Simulation summary

Within RPBE//rev-vdW-DF2, the reaction HI* → H* + I* on Mo(110) precovered with 2.9 (CH3)3CN per nm² (1.75 nm² cell) (remark: the saddle is mainly another motion than the bond's breaking) is found to have a transition-state energy relative to the separately adsorbed products of 2.61 eV.
the decomposition of Si2H6* to SiH3SiH2* + H* over silicon-terminated tetragonal MoSi2(112) with preadsorbed bromine (6.5 atoms/nm²) (in-plane cell area 1.24 nm²) was studied in rev-vdW-DF2 (remark: this method missed its lab check on clean surfaces' barriers; the surface itself rearranges; the layer rearranges into a higher form than its reference, and a lower one may exist; the layer has a lower arrangement that the search missed), where its transition-state energy relative to the separately adsorbed products equals 0.96 eV.
Within rev-vdW-DF2, the reaction NiCl2* + H* → NiCl* + HCl* on Si-terminated NiSi2(111) precovered with 7.8 H per nm² (1.15 nm² cell) (remark: this method missed its lab check on clean surfaces' barriers; an adsorbed state may be short-lived; the layer rearranges into a higher form than its reference, and a lower one may exist) is found to have a transition-state energy relative to the separately adsorbed products of 0.80 eV.
Within optB88-vdW//rev-vdW-DF2, SiHCl3(ads) → SiHCl2(ads) + Cl(ads) on Si-terminated TaSi2(10-12), CH3-precovered at 7.9 nm⁻² (in-plane cell area 1.53 nm²) (remark: the same calculation in rev-vdW-DF2 missed its lab check on clean surfaces' barriers; the surface itself rearranges; the layer rearranges into a higher form than its reference, and a lower one may exist; an adsorbed state may be short-lived; the layer has a lower arrangement that the search missed; the barrier may be too high, as the path starts above the reactants' lowest state; the barrier may be too low, as DFT didn't follow the whole path) is found to have a transition-state energy relative to the separately adsorbed products of 1.98 eV.
the reaction SiH3CH3* → CH3* + SiH3* on Ru/Si-terminated CsCl-type RuSi(110) precovered with 3.1 PF3 per nm² (in-plane cell area 0.97 nm²) was studied in optB88-vdW//rev-vdW-DF2 (remark: the same calculation in rev-vdW-DF2 missed its lab check on clean surfaces' barriers; the surface itself rearranges), where its transition-state energy relative to the separately adsorbed products equals 0.65 eV, its apparent activation barrier, referenced to the gas-phase reactant equals -0.02 eV and its transition-state destabilization relative to the clean surface, both energies referenced to the gas (positive = less stable) equals 0.08 eV.
the reaction SiH2Cl2* → SiH2Cl* + Cl* on Si-terminated PtSi(011) (axes b < a < c) precovered with 3.8 CH3 per nm² (1.58 nm² cell) was studied in RPBE//rev-vdW-DF2, where its transition-state energy relative to the separately adsorbed products equals 1.99 eV, its apparent activation barrier, referenced to the gas-phase reactant equals 0.98 eV and its transition-state destabilization relative to the clean surface, both energies referenced to the gas (positive = less stable) equals 0.10 eV.
Within optB88-vdW//rev-vdW-DF2, MoOBr* → MoBr* + O* on Si-terminated Mo3Si(110) with 17.7 Si/nm² preadsorbed (in-plane cell area 1.35 nm²) (remark: the same calculation in rev-vdW-DF2 missed its lab check on clean surfaces' barriers; the surface itself rearranges; an adsorbed state may be short-lived; the saddle has no imaginary mode on a rigid slab; the search may have missed a lower arrangement of the layer) is found to have a transition-state energy relative to the separately adsorbed products of 1.41 eV.
HCHO* dissociating to HCO* + H* on Ru(0001) at 1.9 chd/nm² (1.59 nm² cell, chd: 1,3-cyclohexadiene) was studied in rev-vdW-DF2 (remark: this method missed its lab check on clean surfaces' barriers; an adsorbed state may be short-lived), where its transition-state energy relative to the separately adsorbed products equals 0.42 eV.
Within r2SCAN+rVV10//rev-vdW-DF2, the surface step SiHCl3* → SiCl3* + H* on the Ni termination of δ-Ni2Si(100) (cell axes b < a < c) covered beforehand with 2.9 PF3 per nm² (in-plane cell area 1.05 nm²) (remark: the same calculation in rev-vdW-DF2 missed its lab check on clean surfaces' barriers; the layer rearranges into a higher form than its reference, and a lower one may exist) is found to have a transition-state energy relative to the separately adsorbed products of 0.65 eV, an apparent activation barrier, referenced to the gas-phase reactant of -1.41 eV and a transition-state destabilization relative to the clean surface, both energies referenced to the gas (positive = less stable) of 0.34 eV.